alpha-Al2O3 (space group R-3c, rhombohedral), H_i–C_O, charge 0, spin 1/2, about C1 symmetry, nucleus: O with 4 Al at 1.86 to 1.99 Å, 2.72 Å from the atom with the most spin / HSE06 hybrid DFT / principal ¹⁷O hyperfine value (smallest in size): -7.25 MHz / principal ¹⁷O hyperfine value (middle in size): -7.29 MHz / principal ¹⁷O hyperfine value (largest in size): -25.0 MHz / core-polarization part of the isotropic ¹⁷O hyperfine coupling: 4.58 MHz
aqueous conversion of [MoO2(C6H7O7)(OH)] (distorted octahedral, singlet, ligand bound by 1 alcohol O and 2 carboxyl O, protonated at carboxyl O ×3) to [MoO(C6H6O7)(OH)2] (octahedral, singlet, ligand bound by 1 alcohol O and 2 carboxyl O, protonated at carboxyl O ×2), balanced by liquid water; ligand, in any protonation state: citrate / PBE0-D3(BJ)/SMD//B3LYP-D4 with no outer waters (remark: not checked against measurements) / standard Gibbs energy change at 25 °C: 5.3 kJ/mol
anatase TiO2 co-doped with 2 Y on Ti and 2 Cl on O sites per 8 formula units, most stable of the configurations tested, unstressed P-1 structure, axes as in ideal anatase with a ≤ b / GGA-PBEsol (remark: the same calculation in r2SCAN+rVV10 missed its lab check; functionals give different forms of the anatase cell) / soft-mode frequency along a: 125 cm-1 / soft-mode frequency along b: 57 cm-1 / soft-mode frequency along c: 57 cm-1 / soft-mode share of the ionic permittivity along a: 0.12 / soft-mode share of the ionic permittivity along b: 0.16 / soft-mode share of the ionic permittivity along c: 0.14
Sc2RuIn (space group P4/mmm, tetragonal), single-crystalline, (110) top surface, in-plane current with I ⟂ [1-10], specularity parameter p = 0 at all surfaces / r2SCAN + a Boltzmann size-effect model (remark: not checked against measurements; its bulk resistivity comes from a calculation that missed its lab check) / thin-film resistivity at 295 K (5 nm thick): 15.1 μΩ cm / thin-film resistivity at 295 K (10 nm thick): 11.9 μΩ cm / thin-film resistivity at 295 K (20 nm thick): 10.3 μΩ cm
freestanding ZrO2 membrane with (001) faces and 4 cation layers, derived from the centrosymmetric Pbcn polymorph, clean slab, indexed to a 5.0 × 5.6 × 5.2 Å bulk cell / r2SCAN+rVV10 (remark: not checked against measurements; the Pbcn crystal isn't quite a minimum; the film left that phase as it relaxed, and what it became depends on the search) / mean bond length in cation layer 1 (counted from the surface, mean of both faces): 2.056 Å / mean bond length in cation layer 2 (counted from the surface, mean of both faces): 2.088 Å
TiN (space group Fm-3m, cubic), Cu interstitial migration / r2SCAN meta-GGA / Bader charge of Cu (at the transition state): 0.36 e / magnetic moment of Cu (at the transition state): 0.0 μB / relaxation volume (at the transition state): 18.6 Å³ / shortest Cu-N distance (at the transition state): 1.77 Å / shortest Cu-Ti distance (at the transition state): 2.08 Å
V_O in a TaN(001)/a-Al2O3/TaN(001) stack, 3-fold Al-coordinated site in a-Al2O3, 8.8 Å from the electrode's outermost plane at interface 2, 8.0×10¹³ cm⁻² / r2SCAN meta-GGA (remark: one site in one model; includes another atom's leaving its site; includes a wider rearrangement of the stack; not checked against measurements) / formation energy at the electrode's Fermi level (against O2 molecules): 6.23 eV / energy to move this site's O to the nearer interface (negative if favourable): 0.67 eV
amorphous In-Ga-Zn oxide (In:Ga:Zn = 10:1:1), O atom (bonded to 4 In; 2.97 Å from the defect) at interstitial H (charge +1; as a hydroxyl; nearest metals In at 2.7 Å, In at 2.7 Å, In at 2.8 Å, In at 2.8 Å and In at 2.9 Å) / LAK on r2SCAN geometries (remark: such values missed their lab check; a learned potential made the glass) / quadrupole coupling C_Q of ¹⁷O: 1.29 MHz
B-Nb2O5 (space group C2/c), P on Nb's site, with the pure elements as reservoirs / r2SCAN with HSE06 band edges (remark: not checked against measurements) / formation energy with Fermi level in mid gap: 4.10 eV / most stable charge with Fermi level in mid gap: 0.00 e
step in which adsorbed MoF6 and adsorbed Al react to give adsorbed MoF5 and adsorbed AlF on Mo(110) / harmonic transition-state theory on optB88-vdW//rev-vdW-DF2 (remark: the same calculation in rev-vdW-DF2 missed its lab check on barriers; an adsorbed state has a lower form, perhaps behind a barrier; the barrier may be too low, as DFT didn't follow the whole path) / log10 of the forward rate constant in s⁻¹ (200 °C, per site at unit coverages): 10.7 / log10 of the forward rate constant in s⁻¹ (300 °C, per site at unit coverages): 11.1 / log10 of the forward rate constant in s⁻¹ (400 °C, per site at unit coverages): 11.3
gaseous ZrH / ωB97M-V//PBE0-D3(BJ) (remark: spin-orbit coupling is treated only roughly; a ground state's spin is unsure) / energy of the broken-symmetry doublet relative to the quartet: 7.2 kJ/mol
(31-42) twin boundary of hexagonal close-packed Hf / r2SCAN meta-GGA (remark: not checked against measurements; may depend on the cell's size; the boundary is a wide layer) / work of separation: 3.24 J/m²
Si(110), with one H on each top Si atom, after replacing 9.6 H per nm² by F, 1.25 nm² cell / r2SCAN+rVV10 / mean Bader charge (added F bonded to 1 Si): -0.86 e / mean F-Si bond length (added F bonded to 1 Si): 1.603 Å
InGaZnO4 with an amorphous structure, In atom (neighbours O at 2.12, 2.14, 2.19, 2.20, 2.22 and 2.33 Å; nearest metal In at 3.16 Å; 4.0 Å from the defect) at an O vacancy (charge +1; the missing O was bonded to 2 Ga and 1 Zn; nearest metals Ga at 1.8 Å, Ga at 1.8 Å, Zn at 2.4 Å, Ga at 3.9 Å and In at 3.9 Å) / LAK on r2SCAN geometries (remark: a learned potential made the glass; this form is never the stable one in HSE06) / net s spin on the atom (in its PAW sphere): -0.001 electrons / net p spin on the atom (in its PAW sphere): -0.001 electrons / net d spin on the atom (in its PAW sphere): 0.000 electrons
Li–Ru pair (neutral atoms, isolated), lowest electronic state found, relative to the separated-atom limit / scalar-relativistic r2SCAN (remark: not checked against measurements) / interaction energy (1.4 Å apart): 3.459 eV / interaction energy (1.5 Å apart): 2.077 eV / interaction energy (1.6 Å apart): 1.111 eV / interaction energy (1.8 Å apart): -0.187 eV / interaction energy (2 Å apart): -1.013 eV
surface reaction Mo(NH)F5(ads) → MoF5(ads) + NH(ads) on Mo/N-terminated β-Mo2N(001) / rev-vdW-DF2 (remark: this method missed its lab check) / activation barrier from the adsorbed reactant: 0.21 eV
La_Hf + V_O complex at the (100)-plane 180° domain wall in Pca2₁ orthorhombic Hf0.5Zr0.5O2, DW with tetragonal motif retained and polar layers lined up, [001] layered cation order, net defect charge +1 e, frac. coords (0, 0, 0) and (0.25, -0.25, -0.25) in the nonpolar parent, O site (CN 3), 51 Å² of DW per defect / r2SCAN on r2SCAN+rVV10 geometries (remark: not checked against measurements; the wall slides freely from some places; the fixed cell favours places midway through a step; the wall is held partway through a step, so it depends on the defects' spacing; uncorrected for its images' field, which can attract the wall) / binding energy to the wall (positive if they attract): 0.293 eV
the reaction W(CO)2* → W(CO)* + CO* on W(110) / harmonic transition-state theory on optB88-vdW//rev-vdW-DF2 (remark: the same calculation in rev-vdW-DF2 missed its lab check on barriers) / log10 of the forward rate constant in s⁻¹ (200 °C): 1.7 / log10 of the forward rate constant in s⁻¹ (300 °C): 3.7 / log10 of the forward rate constant in s⁻¹ (400 °C): 5.2 / log10 of the backward rate constant in s⁻¹ (300 °C, per site at unit coverages): 10.2
AlAs (space group F-43m, cubic), As-site S at the (111) ISF, charge state +1 / PBEsol on r2SCAN geometries (remark: not checked against measurements) / segregation energy (on the site nearest the fault plane, negative if bound, from the side of the polar fault on which the guest's energy is lower): 0.026 eV / segregation energy (on the lowest site near the fault, negative if bound, from the side of the polar fault on which the guest's energy is lower): 0.003 eV
the gas-phase protolysis WH2Cp2 + HCl → WHCp2Cl + H2 / ωB97M-V//ωB97X-D3(BJ) (remark: this method missed its lab check on activation energies) / activation enthalpy at 298 K (from separated reactants, singlet path): 113.4 kJ/mol
GaN in the flat-layer P6_3/mmc-type hexagonal structure (planarity imposed), 8.33% of cation sites occupied by B, wz (0001) in-plane lattice, ε∥ = +2%, 1 SQS, Ga44B4N48 / r2SCAN+rVV10 / mean Bader charge of Ga: 1.69 e / mean Bader charge of B: 2.27 e / mean Bader charge of N: -1.74 e
monoclinic Hf0.5Zr0.5O2, space group P21/c, doped with cobalt (9.38% of cation sites) and containing 4.69% compensating oxygen vacancies, fully relaxed Zr15Hf14Co3O61 supercell, one special quasi-random structure / r2SCAN+rVV10 (remark: not checked against measurements) / mean optical permittivity: 4.69
the reactant complex of the gas-phase reaction Ru(C2H5)Cp(CO)2 + cyclo[OSiH2OSiH2OSiH2OSiH2] → Ru(OSiH2OSiH2OSiH2OSiH2CH2CH3)Cp(CO)2, singlet; second reactant: a molecular model of a siloxane ring of four Si; surface modeled: silica / PW6B95-D3(BJ)//ωB97X-D3(BJ) (remark: not checked against measurements) / enthalpy at 298 K relative to the separated reactants: -31.3 kJ/mol
homogeneous gas reaction in which CuCl oxidatively adds CH3CH2I to afford Cu(C2H5)ClI / PW6B95-D3(BJ)//ωB97X-D3(BJ) (remark: the same calculation in ωB97M-V missed its lab check on transition metals' reaction enthalpies; a species has a lower, rearranged form; a species is a high-lying triplet, not what would really form) / reaction enthalpy at 298 K: 43.7 kJ/mol